Simulation summary

Pr0.7Al0.3O1.5/Ge7Sn by dielectric-dependent PBE0 (remark: a learned potential made the glass; this method failed its lab check; 4f levels left out) -> computed gate dielectric bandgap 5.347 eV
interface of InP with In0.375Al0.3125Ga0.3125As, strained to InP (001) by HSE06 + spin-orbit coupling -> CBM of In0.375Al0.3125Ga0.3125As relative to InP 0.050 eV, VBM of InP relative to In0.375Al0.3125Ga0.3125As -0.307 eV, computed E_g(InP) 1.384 eV, computed E_g(In0.375Al0.3125Ga0.3125As) 1.127 eV
P in place of Si at the interface of SiO2 on Si(001), rough model, 1.69×10¹⁴ per cm² by HSE06 hybrid DFT (remark: another sort of site lies lower; a nearly equal site gives another shift; energies inside the oxide are probably several eV too high; an idealized interface; this method failed its lab check) -> energy change on moving the impurity from the main interface site to a substitutional site in the silicon interior 0.10 eV, energy difference ΔE (substitutional site in the 3rd Si atomic plane minus main interfacial site) 0.04 eV, energy at the substitutional site in the second Si atomic layer relative to the main interface site 0.00 eV, energy of the dopant on an interfacial O site with respect to the main interface site -0.25 eV, E(Si site, bulk SiO2) − E(main interface site) 4.91 eV
trigonal SiO2(10-10) deposited on monoclinic BiVO4(010) by r2SCAN+rVV10 with HSE06 band edges -> VBM of SiO2 relative to BiVO4 -1.48 eV, CBM of SiO2 relative to BiVO4 3.24 eV
I-42d AgInS2(103) on I-42d CuInSe2(103), fit 3 by r2SCAN+rVV10 with HSE06 band edges (remark: not checked against measurements) -> VBM of AgInS2 relative to CuInSe2 -0.57 eV, CBM of AgInS2 relative to CuInSe2 0.14 eV
Pm-3m YbPd(110) on Pm-3m LaCd(110) by r2SCAN+rVV10 -> work of separation per unit area 1.81 J/m2, shortest nearest-neighbor distance across the interface 2.95 Å, contact potential difference Φ(YbPd) − Φ(LaCd) 0.00 eV
P21/c La2SiO5(100) on Fm-3m YN(100) by r2SCAN+rVV10 -> work of separation per unit area 0.90 J/m2, shortest nearest-neighbor distance across the interface 2.36 Å, potential step due to the interface dipole -0.73 eV
HfSi(110)/HoNiSb(110) interface by r2SCAN+rVV10 (remark: this method failed a lab check: work of separation) -> work of separation per unit area 2.13 J/m2
crystalline MoNi on a HfO2 substrate, with 2 interfacial O atoms per nm² by r2SCAN with HSE06 band edges (remark: a learned potential made the glass; doubtful) -> Schottky barrier Φ_p 3.618 eV
IrSn/GaP(100) Schottky contact by r2SCAN with HSE06 band edges (remark: this method failed its lab check) -> Schottky barrier Φ_n 1.24 eV, Schottky barrier Φ_p 0.99 eV
ferroelectric orthorhombic ZrO2(110)/PbSe(110) interface by r2SCAN+rVV10 -> work of separation per unit area 0.80 J/m2, shortest nearest-neighbor distance across the interface 2.34 Å, potential step due to the interface dipole -0.51 eV
TaRuSb(110)/Si(110) interface by r2SCAN+rVV10 -> work of separation per unit area 2.71 J/m2, shortest nearest-neighbor distance across the interface 2.48 Å, potential step due to the interface dipole -1.05 eV
AgGaSe2(101) deposited on cubic GeTe(110) by r2SCAN+rVV10 with HSE06 band edges -> VBM of AgGaSe2 relative to GeTe -1.02 eV, CBM of AgGaSe2 relative to GeTe 0.08 eV
SrO2(001)/NaI(100) interface by r2SCAN+rVV10 -> work of separation per unit area 0.28 J/m2, shortest nearest-neighbor distance across the interface 2.48 Å, potential step due to the interface dipole -0.38 eV
Pd5B2 on CdTe(001) by r2SCAN meta-GGA -> γ_int 0.65 J/m2
interface of Ge with In0.0625Ga0.9375As0.875Sb0.125, strained to GaAs (110) by HSE06 + spin-orbit coupling (remark: this method failed a lab check: barrier for electrons) -> CBM of In0.0625Ga0.9375As0.875Sb0.125 relative to Ge -0.054 eV